First-principles data

Co2Ag2Ir3 (Cm) by LDA => density of states within about 0.2 eV of the Fermi level 1.242 states/eV per atom, spin polarisation near the Fermi level -11.77 %, largest spin moment on one atom 1.458 μB
HgGa4P4Te (#160) by MS0 => density of states within about 0.2 eV of the Fermi level 0.036 states/eV per atom
FeAlSn (#107) by LAK (remark: doubtful: the run may have ended in a false, metastable or unconverged electronic or spin state) => density of states within about 0.2 eV of the Fermi level 0.626 states/eV per atom, mean Fermi velocity 2.836 10⁵ m/s, spin polarisation near the Fermi level -54.52 %, largest spin moment on one atom 1.820 μB
NbV3Mo2Si2 (#25), +1.5% strain along the [010] axis, no transverse cell relaxation by HISS => density of states within about 0.2 eV of the Fermi level 0.301 states/eV per atom, energy relative to the unstrained cell 4.547 meV/atom, uniaxial stress, positive in tension 6.879 GPa
IrGe (#62) by r2SCAN => density of states within about 0.2 eV of the Fermi level 0.523 states/eV per atom
Fe3In (#194), ++− spin pattern by PBEsol+SOC => density of states within about 0.2 eV of the Fermi level 1.468 states/eV per atom, largest spin moment on one atom 2.295 μB, largest orbital moment on one atom, in size 0.091 μB, energy relative to the parallel start 259.5 meV per Fe atom
ZrNi2Si2 (#139), (100)-plane biaxial strain: +2% by LDA => density of states within about 0.2 eV of the Fermi level 0.616 states/eV per atom
Rh2CuAl (P2/m) by LDA => density of states within about 0.2 eV of the Fermi level 0.620 states/eV per atom